[MACE-MPA-0 (machine-learned potential)] GaAl4N5 (space group R3m): G_VRH = 111.8 GPa, polycrystalline Young's modulus (Hill) = 281.0 GPa, elastic constant C11 = 372.9 GPa, elastic constant C12 = 117.1 GPa, elastic constant C13 = 85.45 GPa, elastic constant C33 = 411.5 GPa
[DFT-PBEsol] trigonal In2AlP2Sb (space group P3m1), neutral Sb antisite on the P site (site 4 of 4), supercell size: 36 atoms: avg. 1NN radial relaxation around the defect (+ outward, − inward) = 0.195 angstrom, largest atomic shift in the host crystal = 0.203 angstrom